Task: estimate the DFT (r2SCAN) result for TlSnSbO6 [P42nm].
Answer: incompressibility 185 GPa

Q: What does r2SCAN+rVV10 give for BaLaAuS3 [Pnma]?
A: The Ba 5p PDOS per atom integrated over occupied states is 6.0, the centre of gravity of the occupied Ba 5p states with respect to the top of the valence band is -12.54 eV, the La 5d PDOS per atom integrated over occupied states is 1.8, the La 4f PDOS per atom integrated over occupied states is 0.2, the centre of gravity of the occupied La 4f states with respect to the top of the valence band is -1.61 eV and the Au 5d PDOS per atom integrated over occupied states is 9.6.

Q: What does DFT (r2SCAN) give for Ca₂Ir₂Al [#71]?
A: The ratio of absorption cross-section to particle volume for a small sphere suspended in water at wavelengths of 400 to 700 nm is 17 μm²/μm³ and the ratio of absorption cross-section to particle volume for a small sphere suspended in water at wavelengths of 700 to 1350 nm is 6.4 μm²/μm³.

Q: What does DFT (r2SCAN) give for YZr₂Zn [#99]?
A: The μ0M is 0.071 T and the spin polarization of the density of states at the Fermi level is 11 %.

Task: estimate the DFT (r2SCAN) result for RbPbIO6 [P6322].
Answer: formation energy -0.85 eV atom⁻¹

Task: estimate the r2SCAN+rVV10 shifted to the HSE06 gap result for Rb₂SiSe₂S [#12].
Answer: n∞ 1.96, high-frequency dielectric constant 3.86, refractive index n (λ = 589 nm) 2.03, long-wavelength refractive-index anisotropy 0.147, Δn at 589 nm 0.179 and constringence 20

Task: estimate the DFT (r2SCAN) result for Zr₂Cu₂Al [#65].
Answer: mean atomic volume 16.9 Å³ per atom

Task: estimate the DFT (r2SCAN) result for K2PdH4 [I4/mmm].
Answer: first-order pressure coefficient of the electronic gap 48.4 meV/GPa, computed ∂Eg/∂(ln V) -0.79 eV, computed derivative of the smallest direct gap with respect to ln V -0.80 eV and inverse volume compressibility 16.2 GPa

Task: estimate the DFT (r2SCAN) result for Hf₂VMn₃ [#166].
Answer: imaginary part of the interband dielectric function at 3 eV 18 and imaginary part of the interband dielectric function at 5 eV 8.5

Task: estimate the r2SCAN+U result for TlNpCl₅ [#15].
Answer: Tl-site Vzz -3.49 ×10²¹ V/m² and Tl quadrupolar asymmetry parameter ηQ 0.20

Task: estimate the r2SCAN+rVV10 result for Na4LiBr5 [R-3m].
Answer: average QTAIM atomic volume of Na 9.3 Å3, average QTAIM atomic volume of Li 4.1 Å3 and average QTAIM atomic volume of Br 40.8 Å3

Q: What does DFT (r2SCAN) give for KClF6 [R-3]?
A: The nearest-neighbour Cl–F distance is 1.80 angstrom and the nearest-neighbour K–F distance is 2.88 angstrom.

Task: estimate the DFT (r2SCAN) result for Sr₂ZnNbO₆ [#12].
Answer: logarithmic derivative of the magnetic moment with respect to volume 0.37 and inverse volume compressibility 140 GPa

Task: estimate the r2SCAN+rVV10 result for AuSb2Te [R-3m].
Answer: average QTAIM atomic volume of Au 24.2 Å3, average QTAIM atomic volume of Sb 24.4 Å3 and average QTAIM atomic volume of Te 32.0 Å3

Q: What does r2SCAN+rVV10 give for Ta₂WS₆ [#12]?
A: The color coordinate L* is 71, the CIE a* is -2, the b* is 0.00 and the chroma C* is 2.

Q: What does r2SCAN+rVV10 give for ZrSnS₄ [#12]?
A: The C11 is 33.4 GPa, the C12 is 16.5 GPa, the C13 is 24.8 GPa, the C22 is 142 GPa, the C23 is 24.7 GPa and the C33 is 82.1 GPa.